According to HSE06 ΔSCF on r2SCAN+rVV10 geometries, an N atom (bonded to C and N, and to Hf of the surface) of intact adsorbed 1,2,4-triazole on HfO2 (amorphous, 6.7 surface OH per nm²) (surface concentration Γ = 0.84 nm⁻²) (remark: its lab check passed, but had no case like this; one small patch, and a learned potential made the glass) has a N 1s core ionization energy (relative to the vacuum level of the surface with no adsorbate, calibrated using one experimental peak) of 405.23 eV. At the r2SCAN ΔSCF on r2SCAN+rVV10 geometries level, a surface N atom (bonded to H and Si, and to Si of the adsorbate; donating an H bond to N; level with the adsorbate-free surface's top heavy atom) beside the adsorbed product of the step N-H* + Si(OEt)4 → N-Si(OEt)3* + EtOH on NH2/NH-terminated β-Si3N4(0001) with 6.0 NH2 nm⁻² and 6.0 NH nm⁻² (surface concentration Γ = 0.67 nm⁻²) (remark: its lab check passed, but had no case like this; the product may have lower forms) shows a N 1s core ionization energy (relative to the vacuum level of the surface with no adsorbate, calibrated using one experimental peak) of 401.46 eV, a N 1s chemical shift referenced to the substrate's own N 1s line of 1.04 eV, a N 1s BE shift from the substrate line (initial-state part only) of 0.54 eV and a final-state contribution to the N 1s core-level shift relative to the substrate peak of 0.50 eV. According to HSE06 ΔSCF on r2SCAN+rVV10 geometries, an N atom (in C12H31AlN3; bonded to H, 2 C and Al; donating an H bond to O) of reacted Al(NEt2)3 (turned into C12H31AlN3 (with H from the slab, on O)) on α-cristobalite SiO2(101) with 4.9 Q³ silanols/nm² (surface concentration Γ = 0.61 nm⁻²) (remark: its lab check passed, but had no case like this; other products may be lower) has a N 1s core ionization energy (relative to the vacuum level of the surface with no adsorbate, calibrated using one experimental peak) of 406.05 eV. At the r2SCAN ΔSCF on r2SCAN+rVV10 geometries level, an N atom (bonded to 2 C and Mo; N-C 1.45 to 1.46 Å, N-Mo 2.00 Å) of intact adsorbed Mo(NMe2)4 on Ru(0001) surface with a 1/4 ML p(2×2) oxygen adlayer in hcp hollow sites (surface concentration Γ = 0.99 nm⁻²) (remark: its lab check passed, but had no case like this; partly dissociated, with a bond stretched by over 18%) shows a BE(N 1s) relative to the Fermi edge with single-line experimental calibration of 397.79 eV. At the r2SCAN ΔSCF on r2SCAN+rVV10 geometries level, an N atom (in C10H30N5Ta; bonded to 2 C and Ta; one of 3 alike) of reacted Ta(NMe2)5 (split into C8H24N4Ta (on Ga and O) and C2H6N (on Ga)) on bare amorphous InGaZnO4 (coverage 0.86 per nm²) (remark: its lab check passed, but had no case like this; one small patch, and a learned potential made the glass; other products may be lower) shows a N 1s core ionization energy (relative to the vacuum level of the surface with no adsorbate, calibrated using one experimental peak) of 403.85 eV.